First-principles data

| crystal | space group | system | theory | remark | result |
|---|---|---|---|---|---|
| m-hafnium(IV) oxide | - | N<sub>i</sub> defect, charge +2, C1 symmetry, local vibrational mode: the 2nd highest of 2, an asymmetric O-N-O stretch | DFT (r2SCAN) | its lab check passed, but had no case like this | isotopic shift in harmonic frequency on replacing the defect's ¹⁴N with ¹⁵N -18.6 cm⁻¹ |
| elemental silicon | - | H<sub>i</sub>–C<sub>Si</sub> center, charge 0, C3v symmetry, local vibrational mode: the highest of 4, mainly a stretch of C-H | DFT (r2SCAN) | - | change in harmonic wavenumber upon deuteration at the defect's H site -676.0 cm⁻¹; harmonic isotopic frequency ratio ω_H/ω<sub>D</sub> (D substituted for the H atom of the defect) 1.362; harmonic isotopic shift Δν relative to ¹²C on ¹³C labeling of the defect's C atom -7.3 cm⁻¹ |
| 4H-SiC | P63mc | N on C's site next to interstitial H, 4H polytype, charge 0, Cs symmetry, local vibrational mode: the highest of 4 | DFT (r2SCAN) | - | change in harmonic wavenumber upon deuteration at the defect's H site -489.3 cm⁻¹; harmonic isotopic frequency ratio ω_H/ω<sub>D</sub> (D substituted for the H atom of the defect) 1.389 |
| α-quartz SiO2 | P3221 | B on Si's site next to P on Si's site, charge +1, C1 symmetry, local vibrational mode: the highest of 2, in a phonon gap | DFT (r2SCAN) | its lab check passed, but had no case like this | isotopic shift Δν in the harmonic approximation (¹⁰B relative to ¹¹B at the B atom of the defect) 10.0 cm⁻¹; ¹⁶O → ¹⁸O isotope shift of the harmonic frequency for an O atom 1.44 Å from the defect B atom -33.9 cm⁻¹ |
| monoclinic indium gallium zinc oxide | P2/m | Si<sub>Ga</sub>–Si<sub>Ga</sub> center, Ga and Zn ordered in rows, charge +2, Ci but nearly C2h symmetry, local vibrational mode: the 3rd highest of 8 | DFT (r2SCAN) | its lab check passed, but had no case like this | isotopic shift of the harmonic frequency on replacing both ²⁸Si atoms of the defect with ³⁰Si -12.5 cm⁻¹ |
| β-trisilicon tetranitride | - | Hf<sub>Si</sub>–C<sub>Si</sub> center, charge +1, C1 symmetry, local vibrational mode: the highest of 3, mainly a stretch of N-C | DFT (r2SCAN) | - | harmonic isotopic shift Δν relative to ¹²C on ¹³C labeling of the defect's C atom -32.7 cm⁻¹; harmonic wavenumber shift Δν for ¹⁵N-for-¹⁴N substitution at one nitrogen atom 1.35 Å from the defect's carbon -11.9 cm⁻¹ |
| α-aluminum(III) oxide | - | Si<sub>Al</sub>–C<sub>O</sub> center, charge -3, C1 symmetry, local vibrational mode: the 2nd highest of 2 | DFT (r2SCAN) | its lab check passed, but had no case like this | Δω<sub>harm</sub> (²⁸Si→³⁰Si at defect Si) -0.9 cm⁻¹; harmonic isotopic shift Δν relative to ¹²C on ¹³C labeling of the defect's C atom -27.6 cm⁻¹ |
| wurtzite GaN | P63mc | P on N's site next to interstitial H, charge -1, Cs symmetry, local vibrational mode: the 3rd highest of 3 | DFT (r2SCAN) | - | change in harmonic wavenumber upon deuteration at the defect's H site -318.9 cm⁻¹; harmonic isotopic frequency ratio ω_H/ω<sub>D</sub> (D substituted for the H atom of the defect) 1.353 |
| monoclinic hafnium zirconate | Pc | N<sub>O</sub>–Ga<sub>Hf</sub> center, polar orthorhombic phase, Hf and Zr in alternate (001) planes, charge +2, at a 4-fold site of O, C1 symmetry, local vibrational mode: the only one | DFT (r2SCAN) | its lab check passed, but had no case like this | isotopic shift in harmonic frequency on replacing the defect's ¹⁴N with ¹⁵N -18.7 cm⁻¹; ¹⁶O → ¹⁸O isotope shift of the harmonic frequency for an O atom 1.43 Å from the defect N atom -13.2 cm⁻¹ |